Computed values

## zincblende GaN with 33.3% Er cation substitution, fully relaxed, single Ga32Er16N48 SQS
r2SCAN+rVV10 results
average effective coordination number of Ga: 4.0
average first-shell bond length of Ga: 1.972 angstrom
average effective coordination number of Er: 4.0
average first-shell bond length of Er: 2.205 angstrom
average effective coordination number of N: 3.7
average first-shell bond length of N: 2.019 angstrom